First-principles data

HfMn$_2$ (P6$_3$/mmc), -1% isotropic strain within the (11$\bar{2}$0) plane
functional: LDA
strain component in the direction normal to (11$\bar{2}$0): 1.350 %

ZrMoN$_2$ (P$\bar{3}$m1), +1.5% isotropic strain within the (11$\bar{2}$0) plane
functional: PBE
strain component in the direction normal to (11$\bar{2}$0): -0.988 %

Nb$_2$AlC MAX phase (P6$_3$/mmc), -1% isotropic strain within the (11$\bar{2}$0) plane
functional: PBEsol
strain component in the direction normal to (11$\bar{2}$0): 0.729 %

delta-AuSn (P6$_3$/mmc), -3% isotropic strain within the (11$\bar{2}$0) plane
functional: PBEsol
strain component in the direction normal to (11$\bar{2}$0): 3.678 %

Ni$_2$Al (P$\bar{3}$m1), +1% isotropic strain within the (11$\bar{2}$0) plane
functional: LDA
strain component in the direction normal to (11$\bar{2}$0): -0.717 %

Ni$_3$AgIn$_6$ (P3m1), -3.6% isotropic strain within the (11$\bar{2}$0) plane
functional: PBEsol
strain component in the direction normal to (11$\bar{2}$0): 3.473 %

paraelectric lithium metaniobate (R$\bar{3}$c), +0.5% isotropic strain within the (11$\bar{2}$0) plane
functional: PBE
strain component in the direction normal to (11$\bar{2}$0): -0.291 %

wurtzite InAs (P63mc), -2.4% biaxial strain in the (11-20) plane
functional: LDA
strain component in the direction normal to (11$\bar{2}$0): 2.161 %

Tl9Sb2AsS9 (P3m1), +2% biaxial strain in the (11-20) plane
functional: PBE
strain component in the direction normal to (11$\bar{2}$0): -1.252 %

YCd$_2$ (P6/mmm), +1.5% isotropic strain within the (11$\bar{2}$0) plane
functional: PBE
strain component in the direction normal to (11$\bar{2}$0): -0.817 %

Sn$_4$GeSTe$_4$ (R3m), +2% isotropic strain within the (11$\bar{2}$0) plane
functional: PBE
strain component in the direction normal to (11$\bar{2}$0): -1.161 %

WMoPt$_3$Al$_7$ (P312), -1.5% isotropic strain within the (11$\bar{2}$0) plane
functional: r²SCAN
strain component in the direction normal to (11$\bar{2}$0): 1.598 %

HfCoGe$_2$Si$_2$ (R3m), -2% isotropic strain within the (11$\bar{2}$0) plane
functional: PBE
strain component in the direction normal to (11$\bar{2}$0): 1.881 %

InBNSb (P3m1), +1.5% isotropic strain within the (11$\bar{2}$0) plane
functional: PBEsol
strain component in the direction normal to (11$\bar{2}$0): -0.877 %

Ta$_2$Nb$_3$MoC$_6$ (P3m1), -3% isotropic strain within the (11$\bar{2}$0) plane
functional: PBEsol
strain component in the direction normal to (11$\bar{2}$0): 2.060 %

nickelous oxide (R$\bar{3}$m), +3% isotropic strain within the (11$\bar{2}$0) plane
functional: PBEsol
strain component in the direction normal to (11$\bar{2}$0): -3.086 %

NaNbS$_2$ (P6$_3$/mmc), +1.5% isotropic strain within the (11$\bar{2}$0) plane
functional: PBEsol
strain component in the direction normal to (11$\bar{2}$0): -0.722 %

VMoC (P3m1), +0.5% biaxial strain in the (11-20) plane
functional: PBE
strain component in the direction normal to (11$\bar{2}$0): -0.253 %

W$_4$Cr (R$\bar{3}$m), -1% isotropic strain within the (11$\bar{2}$0) plane
functional: PBE
strain component in the direction normal to (11$\bar{2}$0): 0.849 %

wurtzite cadmium(II) selenide, -0.8% isotropic strain within the (11$\bar{2}$0) plane
functional: PBEsol
strain component in the direction normal to (11$\bar{2}$0): 0.923 %

FeBC (P6$_3$mc), -1% isotropic strain within the (11$\bar{2}$0) plane
functional: PBE
strain component in the direction normal to (11$\bar{2}$0): 0.240 %

Co$_3$Cu (P$\bar{3}$m1), +1.5% isotropic strain within the (11$\bar{2}$0) plane
functional: PBEsol
strain component in the direction normal to (11$\bar{2}$0): -1.049 %

β-trisilicon tetranitride, +0.75% isotropic strain within the (11$\bar{2}$0) plane
functional: PBEsol
strain component in the direction normal to (11$\bar{2}$0): -0.556 %

HfZr$_5$N$_6$ (P$\bar{6}$m2), -1.2% isotropic strain within the (11$\bar{2}$0) plane
functional: PBE
strain component in the direction normal to (11$\bar{2}$0): 0.672 %

TiVO$_3$ (R3c), -0.8% isotropic strain within the (11$\bar{2}$0) plane
functional: PBE
strain component in the direction normal to (11$\bar{2}$0): 0.933 %

CaZn2P2 (P-3m1), +0.75% biaxial strain in the (11-20) plane
functional: PBEsol
strain component in the direction normal to (11$\bar{2}$0): -0.357 %

CrMoN$_2$ (P$\bar{3}$m1), -1.5% isotropic strain within the (11$\bar{2}$0) plane
functional: PBE
remark: doubtful
strain component in the direction normal to (11$\bar{2}$0): 1.100 %

rosiaite (lead metaantimonate), +1% isotropic strain within the (11$\bar{2}$0) plane
functional: PBE
strain component in the direction normal to (11$\bar{2}$0): -0.734 %

La5YO9 (P3m1), +0.75% biaxial strain in the (11-20) plane
functional: PBE
strain component in the direction normal to (11$\bar{2}$0): -0.765 %

Ta$_4$CN (P312), -0.8% isotropic strain within the (11$\bar{2}$0) plane
functional: PBEsol
strain component in the direction normal to (11$\bar{2}$0): 0.684 %

MgCd$_2$ZnO$_4$ (P3m1), -1% isotropic strain within the (11$\bar{2}$0) plane
functional: PBE
strain component in the direction normal to (11$\bar{2}$0): 1.227 %

InAlPSb (P3m1), -1% biaxial strain in the (11-20) plane
functional: PBE
strain component in the direction normal to (11$\bar{2}$0): 0.772 %